Simulation summary

A (101)-oriented surface of MnZr4 (#87) (8.9 Å thin film) was studied in HSE, where its density of electronic states g(E) within roughly 0.2 eV on either side of the Fermi level equals 0.715 states/eV per atom.
Within MS-B86bl, Sb incorporated on the Ta sublattice (Sb_Ta) in Ta4LaO12 (#229) (1-in-8 replacement) is found to have a density of electronic states g(E) within roughly 0.4 eV on either side of the Fermi level of 0.377 states/eV per atom.
Neutral antisite Al on the In sublattice (Al_In) (10-fold site) in AlIn5 (#69) (cell size N_atoms = 24) was studied in LDA, where its density of electronic states g(E) within roughly 0.4 eV on either side of the Fermi level equals 0.459 states/eV per atom.
Within r²SCAN+SOC, As incorporated on the Pd sublattice (As_Pd) in A15 PdV3 (#223) (1-in-8 replacement) is found to have a substitutional energy of -1.72 eV.
Within HSE06+D3, a two-dimensional (2D) nanosheet of SnGa2I6 (#146) (1 monolayer) is found to have a theoretical E_g of 3.08 eV.
PdMg5 (#123) was studied in HSE, where its theoretical E_g equals 0.00 eV.
Within LDA, As incorporated on the Ge sublattice (As_Ge) in A15 Cr3Ge (1-in-8 replacement) is found to have a density of electronic states g(E) within roughly 0.4 eV on either side of the Fermi level of 0.748 states/eV per atom.
Within HSE06+D3, a two-dimensional (2D) nanosheet of SbSeCl (#166) (1 monolayer) is found to have an energy of cleavage of 0.17 J m⁻².
arsenopyrite-type FeAsSe was studied in SevenNet-l3i5 (machine-learned potential), where its V/N equals 16.0 Å3/atom.
The (11-20) surface of AlGeP (P3m1) (7.8 Å film) was studied in r²SCAN, where its ionization energy equals 5.28 eV.
Within TASK, Al4SiN2S (#42) is found to have a density of electronic states g(E) within roughly 0.4 eV on either side of the Fermi level of 0.149 states/eV per atom.
The (100) surface of Ba3Pd4Zn4 (I-43m) (7.9 Å film) was studied in optB88-vdW, where its density of electronic states g(E) within roughly 0.2 eV on either side of the Fermi level equals 0.479 states/eV per atom.